First-principles data

[MACE-MPA-0 (machine-learned potential)] TlRbLi2TeSe (Pmm2), 3 + 3 superlattice: bulk modulus B = 17 GPa
[vdW-DF2] FrCsPtH₂ (I4mm), m/n superlattice, m = 3, n = 3: cell volume per atom = 29.6 Å³ per atom